4H-SiC (P63mc) with Ti on 1.56% of the Si sites (7.6×10²⁰ cm⁻³), periodic array of neutral dopants, site beside 4 C (quasi-cubic), at the undoped r2SCAN lattice, site symmetry 3m, no spin-orbit coupling | TASK on r²SCAN geometries (remark: the same calculation in HSE06 missed its lab check; another form is close in energy, and other methods may prefer it) | calculated change in the band gap on doping (between the host-like band edges) -0.010 eV
bulk CdTe (F-43m) in which 3.12% of the tellurium sites are occupied by chlorine (impurity density 4.5×10²⁰ cm⁻³), neutral dopants in a periodic supercell, lattice constants fixed at the undoped r2SCAN+rVV10 values, without SOC | TASK on r²SCAN geometries (remark: the same calculation in HSE06 missed its lab check) | calculated change in the band gap on doping (between the host-like band edges) -0.089 eV
Br-doped ZnSe (F-43m, 6.25% of Se sites substituted, 1.4×10²¹ cm⁻³), periodic dopants in the neutral charge state, lattice vectors of the r2SCAN-relaxed undoped host, spin-orbit effects omitted | HSE06 on r²SCAN geometries (remark: this method missed its lab check) | calculated change in the band gap on doping (between the host-like band edges) -0.088 eV
anatase TiO2 (I41/amd) with Ce on 1.56% of the Ti sites (4.6×10²⁰ cm⁻³), periodic array of neutral dopants, at the undoped r2SCAN lattice, no spin-orbit coupling | DFT-r2SCAN (remark: the same calculation in HSE06 missed its lab check) | calculated change in the band gap on doping (between the host-like band edges) 0.023 eV